Calculations on the Mn-doped Σ5 (001) twist grain boundary of bcc Mo (number of solute atoms per unit GB area = 1.01 nm⁻²) with RPBE (remark: the same calculation in r2SCAN missed its lab check) yield a segregation energy at the most stable site, relative to the most stable site in bulk Mo (negative = bound) of -0.57 eV. With PBEsol, we obtain for C diffusion along the coincidence interface of Mo(110) with bcc Ta(110) (matched at 9:8 surface cells, rotated by 19.5°, Ta strained by 1.1% and 1.1%) (remark: the same calculation in r2SCAN missed its lab check; an idealized interface; metastable, as the host can rebuild around the defect; the defect probably lies lower away from the interface; an atom of the conductor has entered the other material) a ΔE_seg (reference: most stable solute site in bulk Mo, negative = segregation favored) of -1.13 eV. Calculations on N interface diffusion at the Mo(110) ∥ TiN(111) CSL interface (Ti termination) (coincidence-site match of 14:13 surface cells, θ = 0.8°, TiN strain 0.2%, -2.7%) with PBEsol (remark: the same calculation in r2SCAN missed its lab check; an idealized interface) yield a ΔE_seg (reference: most stable solute site in bulk Mo, negative = segregation favored) of -2.74 eV. With r2SCAN, we obtain for interfacial diffusion of W at the Mo(110)/TaN(0001) coincidence interface with Ta-terminated WC-type TaN (coincidence-site match of 15:14 surface cells, θ = 0.4°, TaN strain 1.4%, -0.7%) (remark: this method missed its lab check; an idealized interface) a ΔE_seg (reference: most stable solute site in bulk Mo, negative = segregation favored) of -0.01 eV.